DFT results

Task: estimate the r2SCAN+SOC result for neutral interstitial bismuth in ScZrBi (space group I4/mmm, #139) (30-atom supercell, elemental reference states).
Answer: formation energy 2.71 eV

Task: estimate the PET-OMat-S+D3(BJ) (machine-learned potential) result for a neutral arsenic-site vacancy (site 1 of 2) in ordered AlAs0.8Sb0.2 (space group Imm2, #44) (30-atom supercell, elemental reference states).
Answer: formation energy 3.65 eV

Task: estimate the r2SCAN result for a neutral calcium-on-magnesium antisite in Ca2Mg6Y (space group P6/mmm, #191) (27-atom supercell, elemental reference states).
Answer: formation energy 0.53 eV

Q: What does HSE06 give for a neutral selenium-site vacancy in Sc4AuSeS2 (space group P2/m, #10) (32-atom supercell, elemental reference states) (remark: doubtful: it includes the strain energy of another functional's geometry)?
A: The formation energy is 3.81 eV.

Q: What does rVV10 give for a neutral Sn interstitial in Sn2Se3 (space group R-3m) (35-atom cell, Sn-rich)?
A: The formation energy is 0.81 eV.

Q: What does SevenNet-l3i5 (machine-learned potential) give for a neutral oxygen-site vacancy (site 1 of 2) in Ba6NO3F2 (space group C2/m, #12) (36-atom supercell, elemental reference states)?
A: The formation energy is 6.13 eV.

Task: estimate the r2SCAN result for a neutral sulfur-site vacancy in CaCu3S3 (space group R-3, #148) (28-atom supercell, elemental reference states).
Answer: formation energy 1.97 eV

Task: estimate the SG4 result for a neutral selenium-site vacancy (next to 3 Cd and 1 Hg) in ordered Cd0.5Hg0.5S0.5Se0.5 (space group Cm, #8) (32-atom supercell, elemental reference states) (remark: doubtful: it includes the strain energy of another functional's geometry).
Answer: formation energy 1.86 eV

Task: estimate the mBEEF result for a neutral hafnium-site vacancy in Hf2Zr5C7 (space group R-3m, #166) (42-atom supercell, elemental reference states) (remark: doubtful: it includes the strain energy of another functional's geometry).
Answer: formation energy 9.66 eV

Task: estimate the r2SCAN result for neutral interstitial scandium in Sc3InO2 (space group Pmmn, #59) (24-atom supercell, elemental reference states).
Answer: formation energy 3.91 eV

Q: What does PET-OMat-S (machine-learned potential) give for a neutral platinum-on-scandium antisite in Sc3PtGa5 (space group P-62m, #189) (27-atom supercell, elemental reference states)?
A: The formation energy is 1.68 eV.

Q: What does LDA give for a neutral sulfur-on-tellurium antisite (site 1 of 6) in Mg2Zn5STe6 (space group R3m, #160) (42-atom supercell, elemental reference states) (remark: doubtful: it includes the strain energy of another functional's geometry)?
A: The formation energy is -1.19 eV.

Q: What does HSE06+D3(BJ) give for a neutral bismuth-site vacancy (site 1 of 2) in InBi4Se7 (space group P-3m1, #164) (36-atom supercell, elemental reference states) (remark: doubtful: it includes the strain energy of another functional's geometry)?
A: The formation energy is 0.17 eV.

Q: What does mBEEF give for a neutral magnesium-site vacancy (10-fold site) in Ba2Mg17 (space group R-3m, #166) (38-atom supercell, Ba-rich conditions) (remark: doubtful: it includes the strain energy of another functional's geometry)?
A: The formation energy is 0.93 eV.

Task: estimate the PBEsol result for a neutral chromium-site vacancy in CrAl2 (space group Cmcm, #63) (48-atom supercell, Cr-rich conditions).
Answer: formation energy 0.99 eV

Q: What does HSE06 give for a neutral Rb vacancy (4-fold site) in Rb4NiO4 (space group C2/m) (36-atom cell, from the pure elements) (remark: doubtful: it includes the strain energy of another functional's geometry)?
A: The formation energy is 2.22 eV.

Task: estimate the r2SCAN result for a neutral rhodium-site vacancy in Ca2Rh3P (space group R-3m, #166) (24-atom supercell, elemental reference states).
Answer: formation energy 1.27 eV

Q: What does SCAN+rVV10 give for a neutral chromium-site vacancy in CrGa3 (space group P42/mnm, #136) (32-atom supercell, Ga-rich conditions) (remark: doubtful: it includes the strain energy of another functional's geometry)?
A: The formation energy is 1.77 eV.

Q: What does HSE06 give for a neutral As vacancy in Pa3As4 (space group I-43d) (28-atom cell, As-rich) (remark: doubtful: it includes the strain energy of another functional's geometry)?
A: The formation energy is 3.46 eV.

Task: estimate the r2SCAN result for a neutral gold-site vacancy in LaAuN (space group P4/nmm, #129) (24-atom supercell, elemental reference states).
Answer: formation energy 0.70 eV

Task: estimate the r2SCAN+SOC result for a neutral aluminum-on-gallium antisite (site 2 of 2) in Ga4Al3As7 (space group R3, #146) (42-atom supercell, elemental reference states) (remark: doubtful: it includes the strain energy of another functional's geometry).
Answer: formation energy -0.35 eV

Q: What does HSE06+D3(BJ) give for a neutral molybdenum-site vacancy (site 1 of 3) in NbMo3S4Se4 (space group Pmm2, #25) (24-atom supercell, elemental reference states) (remark: doubtful: it includes the strain energy of another functional's geometry)?
A: The formation energy is 7.03 eV.

Task: estimate the MACE-MPA-0 (machine-learned potential) result for a neutral vanadium-on-aluminum antisite in V2CoAl (space group I4/mmm, #139) (32-atom supercell, elemental reference states).
Answer: formation energy 1.09 eV

Q: What does rVV10 give for a neutral Se vacancy (site 2 of 4) in NbWMo2Se8 (space group Imm2) (24-atom cell, from the pure elements) (remark: doubtful: the cell may not be fully relaxed)?
A: The formation energy is 3.00 eV.

Task: estimate the LDA result for a neutral Pt vacancy (next to 5 S and 1 Se) in Pt2S3Se (space group Pm) (24-atom cell, from the pure elements) (remark: doubtful: it includes the strain energy of another functional's geometry).
Answer: formation energy 3.68 eV

Q: What does MACE-MPA-0+D3(BJ) (machine-learned potential) give for a neutral arsenic-on-antimony antisite (site 2 of 2) in ordered AlAs0.75Sb0.25 (space group P3m1, #156) (64-atom supercell, elemental reference states)?
A: The formation energy is -0.86 eV.

Q: What does r2SCAN+rVV10 give for a neutral nickel-on-iron antisite in Fe2Ir9Ni (space group P4/mmm, #123) (48-atom supercell, elemental reference states) (remark: doubtful: the cells may be in different spin or electronic states, so their differences needn't come from the stated change)?
A: The formation energy is -4.29 eV.

Task: estimate the r2SCAN+SOC result for a neutral ruthenium-site vacancy (site 2 of 4) in Ti2Ru4PtAl3 (space group R3m, #160) (30-atom supercell, elemental reference states) (remark: doubtful: it includes the strain energy of another functional's geometry).
Answer: formation energy 2.80 eV

Q: What does HSE06 give for a neutral Al-on-Sb antisite (next to 3 Al and 1 Ga) in GaAl4PSb4 (space group Cm) (30-atom cell, from the pure elements) (remark: doubtful: it includes the strain energy of another functional's geometry)?
A: The formation energy is 2.86 eV.

Q: What does revTPSS give for a neutral carbon-on-boron antisite in CaPt2B2C (space group I4/mmm, #139) (30-atom supercell, elemental reference states) (remark: doubtful: it includes the strain energy of another functional's geometry)?
A: The formation energy is 1.99 eV.

Task: estimate the r2SCAN result for a neutral O vacancy (site 2 of 3) in BaGeAs2O8 (space group C2/m) (36-atom cell, from the pure elements) (remark: doubtful: two programs disagree under PBEsol).
Answer: formation energy 2.32 eV

Q: What does MACE-MPA-0 (machine-learned potential) give for a neutral hafnium-site vacancy (11-fold site) in Hf6CuAs2 (space group P31m, #157) (27-atom supercell, elemental reference states)?
A: The formation energy is 2.25 eV.